Simulation summary

| Formula | Symmetry | Case | Theory | Theoretical Eg [eV] | observed |
|---|---|---|---|---|---|
| monoclinic La5 N1 O2 S3 Se1 | Cm, no. 8 | - | HSE06 | 2.3 | - |
| tetragonal Ba1 Bi2 Mg1 | P4/nmm, no. 129 | - | HSE06 | 0.0 | - |
| UIr3 | Pm-3m | (111) surface, 9.2 Å film | HSE06 | 0.0 | bulk UIr3 (AuCu3 type, Pm-3m): band gap = 0 eV (a metal, no gap) |
| orthorhombic Ba1 O6 Pb1 Sn1 Ti1 | Pmmm, no. 47 | - | GAM | 2.1 | - |